With DFT-LDA, we obtain for PtNi2 (space group P-3m1) (-3% biaxial strain in the (0001) plane ({111} of the parent cubic lattice)) a density of states within about 0.4 eV of the Fermi level of 1.450 states/eV per atom, a spin polarisation near the Fermi level of -57.38 % and a largest spin moment on one atom of 0.693 μB. With PET-OMat-S+D3(BJ) (machine-learned potential), we obtain for ZrSnS4 (space group P2/m) a lowest optical phonon at the zone centre (negative if imaginary) of 50.24 cm⁻¹. Calculations on the (100) face of TiNbO4 (space group Cmmm) (6.6 Å thick layer) with optB86b-vdW+U yield a density of states within about 0.2 eV of the Fermi level of 0.354 states/eV per atom. Calculations on the (11-20) surface of Co2Al (space group P-3m1) (5.9 Å film) with DFT (PBEsol) yield a net magnetic moment of 0.7 μB/atom. With DFT (PBE), we obtain for a (0001) film of FeCo2 (about 12 Å thick ({111} on the underlying cubic axes), with Pd for the outermost Co) a largest spin moment on one atom of 2.722 μB. Calculations on the (10-10) surface of wurtzite AlAs (space group P63mc) (10.5 Å film) with revPBE yield an electron affinity of 3.5 eV. Measurements on AlAs (zincblende, F-43m) find an electron affinity of 3.5 eV (298 K). Calculations on P_{Se} (site 7 of 8) in Ta3MoSe8 (space group Cm) (6.25% P-doped) with r2SCAN+D3(BJ) yield a lattice constant a of 25.64 Å, a lattice constant b of 3.420 Å, a lattice constant c of 5.919 Å, a mean distance from the doped site to its 3 nearest neighbours of 2.432 Å and a change in volume per atom of -0.405 %. With DFT-LDA, we obtain for the (100) surface of monoclinic CoGe (space group C2/m) (17.1 Å film) a density of states within about 0.2 eV of the Fermi level of 0.699 states/eV per atom.